First-principles data

(10-1)-oriented Na<sub>4</sub>CrSbO<sub>6</sub> surface (C2) | r2SCAN+U | ionization potential 3.73 eV
Cd<sub>3</sub>Ga<sub>2</sub>Si<sub>2</sub>As<sub>2</sub>P<sub>2</sub>S<sub>4</sub> (P2) | r2SCAN | shear modulus 29 GPa | Young's modulus 73 GPa
AcTaO<sub>4</sub> (I4<sub>1</sub>/a) | r2SCAN | density 8.54 g/cm³ | energy above competing phases 29 meV/atom | cohesive energy 7.28 eV/atom
rock-salt germanium(II) sulfide (Fm-3m) | r2SCAN | shear modulus 54 GPa | Young's modulus 128 GPa
K<sub>12</sub>TaO<sub>6</sub> (R-3) | r2SCAN | formation energy -1.35 eV/atom
RhSiSe (Pbca) | r2SCAN+rVV10 with the gap of HSE06, with independent particles | film's extinction coefficient k at 365 nm 1.81 | film's refractive index n at 365 nm 4.13
TlGaTe2 (I4/mcm) | an independent-particle absorption spectrum (r2SCAN+rVV10, shifted to HSE06's gap) | long-wave birefringence by independent particles 0.149 | spread of the onset of absorption between polarisations 0.39 eV | long-wave refractive index by independent particles 3.42 | electronic permittivity by independent particles 11.72 | limiting solar efficiency of a film 50 nm thick 10.5 % | computed height of the onset of absorption above the band gap 0.46 eV
SiPN<sub>3</sub> (Cc) | derived from first-order quasi-harmonic phonons in HSE06 (with r2SCAN's k-mesh correction) | thermoelastic relaxation strength at 300 K by HSE06 0.30 parts per thousand
ZrTi<sub>2</sub>Nb<sub>4</sub>In (P4/mmm) | r2SCAN | volume 18.8 Å³/atom
LiBa2InTe3 (P-3m1) | r2SCAN+rVV10 | magnetic moment 0.00 μB/atom
TaPdPt<sub>2</sub> (Pmmn) | r2SCAN | bulk modulus 268 GPa
Ti2MoGeC (Cmcm), spin-orbit: if heavy | r2SCAN | phonon-limited resistivity at 300 K along the best direction in r2SCAN, with any correction for spin-orbit coupling 40.28 μΩ cm | ratio of the highest to the lowest resistivity by direction in r2SCAN, with any correction for spin-orbit coupling 2.10 | phonon-limited resistivity at 77 K by Ziman's formula in r2SCAN, with any correction for spin-orbit coupling 5.87 μΩ cm | rise of the phonon-limited resistivity with temperature at 300 K in r2SCAN, with any correction for spin-orbit coupling 0.404 % per K | Drude lifetime of the electrons at 300 K in r2SCAN, with any correction for spin-orbit coupling 11.5 fs | plasma energy in r2SCAN, with any correction for spin-orbit coupling 2.87 eV